Simulation summary

Compound	Symmetry	System	Method	Remark	Migration barrier (within the (100) plane) [eV]	Upper bound on the migration barrier (in all three dimensions) [eV]	Top of the highest hop in which the guest moves (above the lowest guest-vacancy pair) [eV]
MoN	Pnma, no. 62	titanium diffusion by exchange with a vacancy, on the Mo site, paired with a V_Mo, axes b < c < a	PBEsol on r2SCAN geometries	not checked against measurements; the perfect host can distort, which makes this less sure; activation energies built on it missed their lab check	3.10	3.42	2.55